When InAlAg$_2$Cl$_8$ (P$\bar{1}$, triclinic) is calculated with DFT-LDA, the CBM effective mass is 0.52 m₀.

We ran PW91 on ZnIn$_2$Se$_4$ (zinc indium selenide) (Aem2, orthorhombic) and found that its CBM effective mass is 0.11 m₀.

We ran PBEsol+D3(BJ)-ATM+SOC on a two-dimensional (2D) nanosheet of 3R-tungsten disulphide (1 layer thick) and found that its CBM effective mass is 0.59 m₀.

When 2H-MoTe2 (P63/mmc) is calculated with DFT-LDA, the CBM effective mass is 0.50 m₀.

We ran revPBE+D3(BJ) on GaIn$_3$Se$_4$ (Cm, monoclinic) and found that its CBM effective mass is 0.08 m₀.

When GaInSc$_3$N$_5$ (R3m, rhombohedral) is calculated with DFT-LDA, the CBM effective mass is 0.52 m₀.

We ran DFT (PBEsol) on Zr$_3$HfO$_8$ (P1, triclinic) and found that its CBM effective mass is 1.39 m₀.

We ran GLLB-SC on monoclinic GeBiSbTe4 (P21/m, No. 11) and found that its CBM effective mass is 0.14 m₀.

We ran DFT (PBE) on orthorhombic RbSrCl3 (Cmcm, No. 63) and found that its CBM effective mass is 0.43 m₀.

When a two-dimensional (2D) nanosheet of Sn$_3$ZnO$_4$ (I4mm, tetragonal) (2-layer-thick film) is calculated with PBE+D3(BJ), the CBM effective mass is 0.87 m₀.

When AlGaInN$_3$ (P3m1, trigonal) is calculated with DFT (PBE), the CBM effective mass is 0.12 m₀.

When GaIn$_3$P$_4$ (P$\bar{4}$3m, cubic) is calculated with DFT (PBEsol), the CBM effective mass is 0.06 m₀.

When Mo2S3Se (Cm) is calculated with GLLB-SC (remark: doubtful), the CBM effective mass is 0.66 m₀.

We ran PW91 on a two-dimensional (2D) nanosheet of SnGeS$_4$ and found that its CBM effective mass is 0.42 m₀.

We ran vdW-DF on SnHfSi$_2$O$_8$ (P1, triclinic) and found that its CBM effective mass is 0.98 m₀.

We ran DFT (PBEsol) on GaAl$_2$InO$_6$ (R3, rhombohedral) and found that its CBM effective mass is 0.27 m₀.

We ran DFT (PBEsol) on PbZr2SnO8 (Cmm2) and found that its CBM effective mass is 0.42 m₀.

We ran DFT-LDA on Ca$_4$SbAsSe (P3m1, trigonal) (remark: doubtful) and found that its CBM effective mass is 0.19 m₀.

When MgP2SnS6 (C2) is calculated with DFT-LDA, the CBM effective mass is 0.83 m₀.

When GaAuGeTeSe$_3$ (P1, triclinic) is calculated with DFT (PBE), the CBM effective mass is 0.07 m₀.

When WMo$_2$Se$_3$Te$_3$ (Cm, monoclinic) is calculated with r2SCAN+D3(BJ) (remark: doubtful), the CBM effective mass is 0.58 m₀.

We ran DFT-LDA on GaInS$_2$ (R3m, rhombohedral) and found that its CBM effective mass is 0.14 m₀.

When SnPbCs$_2$I$_6$ (P4/mmm, tetragonal) is calculated with r2SCAN meta-GGA, the CBM effective mass is 0.12 m₀.

We ran DFT-LDA on AlInO$_3$ (R32, rhombohedral) and found that its CBM effective mass is 0.27 m₀.

We ran WC on Ga$_5$P$_4$As (Cm, monoclinic) and found that its CBM effective mass is 0.08 m₀.

We ran optB88-vdW on LaNbN2Cl2 (R3m) and found that its CBM effective mass is 1.64 m₀.

When a two-dimensional (2D) nanosheet of 3R-molybdenum(IV) sulfide (1 layer thick) is calculated with r2SCAN+D3(BJ), the CBM effective mass is 0.43 m₀.

When WMo$_3$O$_{12}$ (Im$\bar{3}$m, cubic) is calculated with r2SCAN meta-GGA (remark: doubtful), the CBM effective mass is 0.23 m₀.

When a sheet of Hf2S3Se (Cm) (2 layers) is calculated with r2SCAN+rVV10 (remark: doubtful), the CBM effective mass is 0.41 m₀.

We ran DFT-LDA on ScGaAl2O6 (R3) and found that its CBM effective mass is 0.49 m₀.

We ran DFT-LDA on BiYSSe$_2$ (R3m, rhombohedral) and found that its CBM effective mass is 0.25 m₀.

When In$_2$Al$_3$As$_3$Sb$_2$ (Cm, monoclinic) is calculated with DFT (PBEsol), the CBM effective mass is 0.05 m₀.